DFT results

Na4Cl3F (space group Pm-3m) by WC (remark: doubtful: it includes the strain energy of another functional's geometry) -> energy relative to the composition-weighted average of NaCl and NaF in their Fm-3m forms 78.98 meV atom⁻¹
cubic Cl1 F3 Na4 (space group #221) by r²SCAN (remark: doubtful: it includes the strain energy of another functional's geometry) -> energy relative to the composition-weighted average of NaCl and NaF in their Fm-3m forms 140.4 meV atom⁻¹